Calculated properties

| compound | case | functional | remark | result |
|---|---|---|---|---|
| Ni(111) (clean surface) | ordered monolayer of the phosphonic acid C11H25O3P (R-PO(OH)2 → RPO3H* + ½ H2, R = undecyl), 4.81 molecules per nm², 1 per cell | r²SCAN+rVV10 on rev-vdW-DF2 geometries | not checked against measurements | reaction energy per molecule (from the uncoated surface and the gas, negative if favourable) -2.72 eV; work function of the uncoated surface 5.02 eV |
| pristine GaN(10-10) | ordered monolayer of the carboxylic acid C8H8O2 (R-COOH → RCOO* + H*, R = benzyl, H* on a surface anion), 4.06 molecules per nm², 2 per cell | r²SCAN+rVV10 on rev-vdW-DF2 geometries | not checked against measurements | reaction energy per molecule (from the uncoated surface and the gas, negative if favourable) -3.80 eV |
| pristine ZrN(100) | ordered monolayer of the phosphonic acid C12H27O3P (R-PO(OH)2 → RPO3H* + ½ H2, R = dodecyl), 3.18 molecules per nm², 1 per cell | rev-vdW-DF2 | not checked against measurements | reaction energy per molecule (from the uncoated surface and the gas, negative if favourable) -4.77 eV; reaction energy per area (from the uncoated surface and the gas, negative if favourable) -15.2 eV/nm²; work function of the uncoated surface 2.73 eV |
| Rh(111) (clean surface) | ordered monolayer of the alcohol C12H26O (R-OH → RO* + ½ H2, R = dodecyl), 5.36 molecules per nm², 1 per cell | optB88-vdW on rev-vdW-DF2 geometries | not checked against measurements | reaction energy per molecule (from the uncoated surface and the gas, negative if favourable) -1.58 eV |
| uncoated θ-TaN(0001) whose outermost layer is Ta | ordered monolayer of the phosphonic acid C10H6F17O3P (R-PO(OH)2 → RPO3H* + ½ H2, R = 1H,1H,2H,2H-perfluorodecyl), 2.69 molecules per nm², 1 per cell | r²SCAN+rVV10 on rev-vdW-DF2 geometries | not checked against measurements; the uncoated surface has a lower, rebuilt form; a packing that reacted further is lower, so the layer may not last | reaction energy per molecule (from the uncoated surface and the gas, negative if favourable) -3.92 eV |
| bare CoSi2(111), ending in a Si-Co-Si trilayer | ordered monolayer of the thiol C10H5F17S (R-SH → RS* + ½ H2, R = 1H,1H,2H,2H-perfluorodecyl), 2.34 molecules per nm², 2 per cell | optB88-vdW on rev-vdW-DF2 geometries | not checked against measurements | reaction energy per molecule (from the uncoated surface and the gas, negative if favourable) -2.39 eV |
| adsorbate-free W2N(001) (tetragonal, β-Mo2N prototype) | ordered monolayer of the phosphonic acid C18H39O3P (R-PO(OH)2 → RPO3H* + ½ H2, R = octadecyl), 3.64 molecules per nm², 2 per cell | optB88-vdW on rev-vdW-DF2 geometries | not checked against measurements; the uncoated surface has a lower, rebuilt form | reaction energy per molecule (from the uncoated surface and the gas, negative if favourable) -5.62 eV |
| pristine NiAl(110) | ordered monolayer of the phosphonic acid C11H25O4P (R-PO(OH)2 → RPO3H* + ½ H2, R = 11-hydroxyundecyl), 4.33 molecules per nm², 1 per cell | BEEF-vdW on rev-vdW-DF2 geometries | not checked against measurements | reaction energy per molecule (from the uncoated surface and the gas, negative if favourable) -2.91 eV; work function of the uncoated surface 4.93 eV |
| bare WC(0001), ending in W | ordered monolayer of the carboxylic acid C9H18O2 (R-COOH → RCOO* + ½ H2, R = octyl), 3.9 molecules per nm², 2 per cell | BEEF-vdW on rev-vdW-DF2 geometries | not checked against measurements; a carboxylate has bent over, and binds through its carbon too | reaction energy per molecule (from the uncoated surface and the gas, negative if favourable) -1.93 eV |
| Ru(0001) (clean surface) | ordered monolayer of the carboxylic acid C8H8O2 (R-COOH → RCOO* + ½ H2, R = benzyl), 3.17 molecules per nm², 1 per cell | r²SCAN+rVV10 on rev-vdW-DF2 geometries | not checked against measurements | reaction energy per molecule (from the uncoated surface and the gas, negative if favourable) -2.05 eV; work function of the uncoated surface 5.17 eV |
| bare Au(111) | ordered monolayer of the phosphonic acid C11H25O4P (R-PO(OH)2 → RPO3H* + ½ H2, R = 11-hydroxyundecyl), 3.92 molecules per nm², 2 per cell | BEEF-vdW on rev-vdW-DF2 geometries | not checked against measurements; without the herringbone reconstruction | reaction energy per molecule (from the uncoated surface and the gas, negative if favourable) -0.70 eV; work function of the uncoated surface 5.39 eV |
| bare Al(111) | ordered monolayer of the phosphonic acid C6H7O3P (R-PO(OH)2 → RPO3* + H2, R = phenyl), 3.63 molecules per nm², 1 per cell | rev-vdW-DF2 | not checked against measurements; a thicker slab binds a little more weakly | reaction energy per molecule (from the uncoated surface and the gas, negative if favourable) -3.52 eV; reaction energy per area (from the uncoated surface and the gas, negative if favourable) -12.8 eV/nm² |
| hydroxylated α-quartz SiO2(0001) (9.7 geminal silanols/nm²) | ordered monolayer of the aminosilane C11H19NSi (O-H* + R-SiMe2(NMe2) → O-SiMe2R* + HNMe2, R = benzyl), 2.44 molecules per nm², 2 per cell | rev-vdW-DF2 | not checked against measurements | reaction energy per molecule (from the uncoated surface and the gas, negative if favourable) -0.87 eV; reaction energy per area (from the uncoated surface and the gas, negative if favourable) -2.1 eV/nm² |
| Mo(110) (clean surface) | ordered monolayer of the phosphonic acid C11H26NO3P (R-PO(OH)2 → RPO3H* + ½ H2, R = 11-aminoundecyl), 4.77 molecules per nm², 1 per cell | rev-vdW-DF2 | not checked against measurements | reaction energy per molecule (from the uncoated surface and the gas, negative if favourable) -3.80 eV; reaction energy per area (from the uncoated surface and the gas, negative if favourable) -18.1 eV/nm²; work function of the uncoated surface 4.83 eV |
| OH/NH-terminated β-Si3N4(0001) (6.0 and 6.0 nm⁻², respectively) | ordered monolayer of the aminosilane C11H19NSi (O-H* + R-SiMe2(NMe2) → O-SiMe2R* + HNMe2, R = benzyl), 2 molecules per nm², 1 per cell | r²SCAN+rVV10 on rev-vdW-DF2 geometries | not checked against measurements; the uncoated surface has a lower, rebuilt form | reaction energy per molecule (from the uncoated surface and the gas, negative if favourable) -1.16 eV |
| α-Al2O3(0001) hydroxylated to 15.3 bridge-bonded OH per nm² | ordered monolayer of the silanetriol C6H3F5O3Si (O-H* + R-Si(OH)3 → O-Si(OH)2R* + H2O, R = pentafluorophenyl), 2.56 molecules per nm², 1 per cell | rev-vdW-DF2 | not checked against measurements; the silanes aren't cross-linked | reaction energy per molecule (from the uncoated surface and the gas, negative if favourable) -0.58 eV; reaction energy per area (from the uncoated surface and the gas, negative if favourable) -1.5 eV/nm² |